DFT results

crystal  symmetry  method  remark  energy of mixing from Mg5Ag2Zn5 and Mg5Au2Zn5 in the Pm structure [meV/atom]
Mg5AgAuZn5  Pm  PW91  doubtful: it includes the strain energy of another functional's geometry  -4.969